Simulation summary

crystal & space group & system & method & remark & result \\
\hline
indium bismuthide & Fm$\bar{3}$m & - & PET-OMat-S (machine-learned potential) & without LO-TO splitting & ω$_{max}$(Γ) 80 cm⁻¹ \\
Sn$_2$SeTe & R$\bar{3}$m & - & PBE & - & ρ 6.101 g/cm3; average nearest-neighbour interatomic distance 3.098 angstrom; lattice parameter a 4.409 angstrom; unit-cell parameter c 43.08 angstrom; average distance from the Sn site to its 6 nearest neighbors 3.116 angstrom \\
Al$_2$CuIr & P6$_3$mc & -1.2% strain applied along the [1$\bar{1}$00] axis & PBEsol & - & atomic volume 14.4 A^3/atom \\
SiGe & P6$_3$/mmc & - & MACE-MPA-0 (machine-learned potential) & - & atomic volume 18.4 A^3/atom \\
MoHfEuKO$_6$ & F$\bar{4}$3m & - & LAK & - & largest single-site spin moment (m$_{max}$) 6.403 μB \\
Cd$_4$IrSr & Pmma & +1.5% (001) biaxial strain & PBEsol & - & maximum first-shell bond length around cadmium 3.558 angstrom; out-of-plane strain normal to (001) -1.489 % \\
VGaS$_2$Se$_2$ & P$\bar{4}$m2 & -3% (001) biaxial strain & PBE+D3(BJ) & - & density of electronic states g(E) within roughly 0.2 eV on either side of the Fermi level 0.465 states/eV per atom; DOS spin polarization near E$_F$ 64.05 %; largest single-site spin moment (m$_{max}$) 1.031 μB; strain energy E$_s$ 10.28 meV/atom; average in-plane stress (tensile positive) -2.301 GPa \\
nickel monoxide & R$\bar{3}$m & +1.5% strain applied along the [11$\bar{2}$0] axis & PBE+U & - & magnetic moment 0.00 Bohr magnetons per atom \\